DFT results

rev-vdW-DF2 gives a (0001)-oriented trigonal AlGa$_{2}$Pt$_{2}$ surface [P-3m1] (10.3 Å thin film) (remark: doubtful) a work function of 4.6 eV. r2SCAN predicts that Zn substituting for Bi in SrBi2O6 [P-31m] (1 in 6) has a unit cell dimension a of 5.533 Å, a c of 5.334 Å, an average nearest-neighbor distance at the 6-coordinate dopant site of 2.007 Å and a ΔV/V (per-atom volumes) of -2.471 %. LDA gives the (010) surface of MoIr2 [Cmcm] (14.3 Å film) a mean density of states in a window of roughly ±0.2 eV centred on E$_{F}$ of 1.009 states/eV per atom. HSE06 gives a (110)-oriented triclinic Ca$_{3}$SiO$_{4}$Br$_{2}$ surface [P-1] (8.8 Å thin film) a calculated lowest direct bandgap of 4.969 eV. MS0 predicts that a (110) film of ScPt2In (about 9 Å thick, with Al for the outermost In) has a work function of 4.2 eV. PBEsol gives rhombohedral ZnMn$_{2}$C [R-3m] a single-crystal elastic constant C12 of 87.36 GPa, a single-crystal elastic constant C13 of 111.0 GPa, a single-crystal elastic constant C33 of 294.0 GPa, a single-crystal elastic constant C44 of 80.70 GPa, a maximum spin magnetic moment on a single atom of 1.837 μB and a Hill-averaged Poisson ratio of 0.286. r2SCAN gives monoclinic Al$_{4}$ScY$_{3}$O$_{12}$ [Pm] a bulk modulus K of 215 GPa. r2SCAN predicts that P substituting for S (site 1 of 5) in CdZn5S5Se [Cm] (1 in 15) has a substitution energy of 2.6 eV. r2SCAN predicts that the (11-20) surface of hexagonal CsVCl3 [P63/mmc] (10.8 Å film) (remark: not the ground state) has an electron affinity of 2.6 eV. r2SCAN gives neutral La on the Rh site (6-fold site) in monoclinic Au$_{2}$Rh$_{7}$La$_{3}$ [C2/m] (periodic cell with 36 atoms) a mean outward displacement of first-shell atoms from the defect site of 0.016 Å and a maximum host-atom displacement of 0.167 Å. HSE06 gives tetragonal CuPt$_{4}$Fe$_{3}$ [P4/mmm] a mean density of states in a window of roughly ±0.4 eV centred on E$_{F}$ of 0.427 states/eV per atom, a spin polarization near the Fermi level of -47.81 % and a maximum spin magnetic moment on a single atom of 3.546 μB. vdW-DF2 gives Si substituting for Se in tetragonal Bi$_{2}$O$_{2}$Se (bismuth oxyselenide) [I4/mmm] (1 of 5 replaced) a net spin magnetic moment per cell of 1.997 μB. HSE06 gives a (001)-oriented monoclinic CrAgSrTe$_{3}$ surface [P2$_{1}$/m] (9.4 Å thin film) a calculated band gap E$_{g}$ of 0.0 eV. r2SCAN predicts that tetragonal GaZr$_{2}$Sb$_{3}$ [P-4m2] has a unit cell dimension a of 3.928 Å and a c of 8.784 Å. vdW-DF-C09 predicts that La4Al3InO4 [I4mm] has a mean density of states in a window of roughly ±0.4 eV centred on E$_{F}$ of 0.443 states/eV per atom. r2SCAN predicts that a (100)-oriented tetragonal MoVTa surface [P4/nmm] (4.7 Å thin film) has a mean density of states in a window of roughly ±0.2 eV centred on E$_{F}$ of 0.953 states/eV per atom. PBEsol predicts that a neutral vacancy on the O sublattice (site 1 of 3) in rhombohedral Gd$_{4}$Sr$_{3}$O$_{9}$ [R3] (periodic cell with 32 atoms) has a net spin magnetic moment per cell of 56 μB and a maximum spin magnetic moment on a single atom of 6.836 μB. rev-vdW-DF2 predicts that trigonal H$_{2}$CoO$_{2}$ [P-3m1] has a mean density of states in a window of roughly ±0.2 eV centred on E$_{F}$ of 0.918 states/eV per atom, a spin polarization near the Fermi level of -99.88 % and a maximum spin magnetic moment on a single atom of 2.612 μB. HSE06 predicts that NaLa2TlTe4 [P2/m] has a calculated largest energy gap near the Fermi level of 1.570 eV and a calculated electronic gap between occupied and empty levels of 1.570 eV. r2SCAN+SOC gives Cu substituting for Zn (site 1 of 4) in trigonal Zn$_{8}$MoTa$_{3}$ [P3m1] (1 of 24 replaced) (remark: doubtful: it includes the strain energy of another functional's geometry) a substitution energy of 0.3 eV. PBEsol gives the neutral Al self-interstitial in hexagonal AlNb$_{4}$C$_{2}$As [P-6m2] (periodic cell with 32 atoms) a mean density of states in a window of roughly ±0.4 eV centred on E$_{F}$ of 0.389 states/eV per atom. HISS predicts that CaCdPH [P63mc] has an electron band mass of 0.44 m0. HSE06 gives a neutral Al-on-Si antisite in CoAl6Si2 [P31m] (27-atom cell) a mean density of states in a window of roughly ±0.4 eV centred on E$_{F}$ of 0.200 states/eV per atom. PBEsol predicts that tetragonal CdZnMg$_{2}$S$_{3}$Se [P4/mmm] has an atomic volume of 18 Å³ per atom.